compound	system	functional	remark	bond strength (BDE, 0 K) [eV]
the gas-phase dissociation TiCp(OH)2 → Ti(OH)2 + Cp	-	B2GP-PLYP-D3(BJ)//ωB97X-D3(BJ)	not checked against measurements	4.06
the gas-phase dissociation SiH2F2 → SiHF2 + H	-	B2GP-PLYP-D3(BJ)//ωB97X-D3(BJ)	not checked against measurements	4.00
splitting of a free C$_{2}$H$_{4}$ molecule into neutral C$_{2}$H$_{3}$ and H fragments	parent molecule: ethylene	CCSD(T)//ωB97X-D3(BJ)	not checked against measurements	4.70
gas-phase dissociation GeCl3(NHtBu) → GeCl2(NHtBu) + Cl	-	r2SCAN-D4//ωB97X-D3(BJ)	not checked against measurements	3.71
the gas-phase dissociation SiI(NMe2) → SiI + NMe2	-	PBE0-D3(BJ)//ωB97X-D3(BJ)	not checked against measurements	3.77
splitting of a free FeI$_{2}$ molecule into neutral FeI and I fragments	-	CCSD(T)//ωB97X-D3(BJ)	not checked against measurements; a ground state's spin is unsure	3.35
splitting of a free TeO$_{2}$Cl molecule into neutral TeO$_{2}$ and Cl fragments	-	ωB97M-V//ωB97X-D3(BJ)	not checked against measurements	1.27
splitting of a free MnO$_{3}$Cl molecule into neutral MnO$_{2}$Cl and O fragments	-	B2GP-PLYP-D3(BJ)//ωB97X-D3(BJ)	not checked against measurements; the double hybrid and the other functionals disagree; a ground state's spin is unsure; spin-contaminated	6.54
splitting of a free RhF(NH$_{2}$) molecule into neutral Rh(NH$_{2}$) and F fragments	-	ωB97M-V//ωB97X-D3(BJ)	not checked against measurements; a ground state's spin is unsure	4.18
the gas-phase dissociation ZrOBr2 → ZrOBr + Br	-	r2SCAN-D4//ωB97X-D3(BJ)	not checked against measurements	4.40
unimolecular gas-phase decomposition of NbO(NH$_{2}$)$_{3}$ to NbO(NH$_{2}$)$_{2}$ + NH$_{2}$	-	ωB97M-V//ωB97X-D3(BJ)	not checked against measurements; a structure keeps a stray imaginary mode	4.00
gas-phase dissociation Ta(NtBu)Cl3 → TaCl3 + NtBu	-	ωB97M-V//ωB97X-D3(BJ)	not checked against measurements; a ground state's spin is unsure; spin-contaminated	6.05
the gas-phase dissociation PF2Cl → PFCl + F	-	ωB97M-V//ωB97X-D3(BJ)	not checked against measurements	5.35
gas-phase dissociation ZrCl(OMe)3 → Zr(OMe)3 + Cl	-	PBE0-D3(BJ)//ωB97X-D3(BJ)	not checked against measurements	5.13
unimolecular gas-phase decomposition of W(CO)$_{2}$(NH$_{3}$) to W(CO)(NH$_{3}$) + CO	-	CCSD(T)//ωB97X-D3(BJ)	not checked against measurements	2.15
splitting of a free RhFCl molecule into neutral RhF and Cl fragments	-	PBE0-D3(BJ)//ωB97X-D3(BJ)	not checked against measurements	3.62
gas-phase dissociation Ti(NEtMe) → Ti + NEtMe	-	ωB97M-V//ωB97X-D3(BJ)	not checked against measurements; a ground state's spin is unsure	2.65
the gas-phase dissociation BCl2(OH2) → BCl(OH2) + Cl	-	r2SCAN-D4//ωB97X-D3(BJ)	not checked against measurements; a ligand is only loosely held, with no true bond	4.14
splitting of a free AsFCl molecule into neutral AsCl and F fragments	-	CCSD(T)//ωB97X-D3(BJ)	not checked against measurements	4.33
unimolecular gas-phase decomposition of Fe(CO)$_{4}$(OH$_{2}$) to Fe(CO)$_{3}$(OH$_{2}$) + CO	-	PBE0-D3(BJ)//ωB97X-D3(BJ)	not checked against measurements; the double hybrid and the other functionals disagree	0.97
splitting of a free HOCH$_{2}$CH$_{2}$OH molecule into neutral HOCH$_{2}$CH$_{2}$O and H fragments	parent molecule: ethylene glycol	CCSD(T)//ωB97X-D3(BJ)	not checked against measurements	4.48
gas-phase dissociation SiHMe → SiMe + H	-	PBE0-D3(BJ)//ωB97X-D3(BJ)	not checked against measurements	3.06
unimolecular gas-phase decomposition of GaF(NH$_{2}$) to GaF + NH$_{2}$	-	ωB97M-V//ωB97X-D3(BJ)	not checked against measurements	1.12
the gas-phase dissociation InMe2(Me-amd) → InMe2 + Me-amd	Me-amd: N,N'-dimethylacetamidinato	PBE0-D3(BJ)//ωB97X-D3(BJ)	not checked against measurements	3.48
gas-phase dissociation AlMe2(NH3) → AlMe2 + NH3	-	r2SCAN-D4//ωB97X-D3(BJ)	not checked against measurements	0.88
gas-phase dissociation HtBu-amd → tBu-amd + H	parent molecule: N,N'-di-tert-butylacetamidine	PBE0-D3(BJ)//ωB97X-D3(BJ)	not checked against measurements	4.05
the gas-phase dissociation NiBr → Ni + Br	-	ωB97M-V//ωB97X-D3(BJ)	not checked against measurements; includes a large, rough spin-orbit shift	3.45
gas-phase dissociation WF6(NHMe2) → WF5(NHMe2) + F	-	PBE0-D3(BJ)//ωB97X-D3(BJ)	not checked against measurements	3.85
unimolecular gas-phase decomposition of W(CO)(NH$_{3}$) to W(NH$_{3}$) + CO	-	ωB97M-V//ωB97X-D3(BJ)	not checked against measurements	1.44
gas-phase dissociation InMe(nPr) → InMe + nPr	-	r2SCAN-D4//ωB97X-D3(BJ)	not checked against measurements	0.89
gas-phase dissociation Si(NMe2)2(NEtMe) → Si(NMe2)(NEtMe) + NMe2	-	r2SCAN-D4//ωB97X-D3(BJ)	not checked against measurements	2.01
gas-phase dissociation InH3(NHMe2) → InH2(NHMe2) + H	-	B2GP-PLYP-D3(BJ)//ωB97X-D3(BJ)	not checked against measurements	3.11